Calculated properties

At the r²SCAN level, orthorhombic LuCoTl<sub>2</sub> (No. 51) shows a crystallographic density D<sub>x</sub> of 11.95 g cm⁻³, a formation energy ΔE<sub>cp</sub> relative to the most competing phases of 59 meV/atom, a cohesive energy per atom of 3.43 eV atom⁻¹ and a N(E<sub>F</sub>) of 0.55 per eV per atom.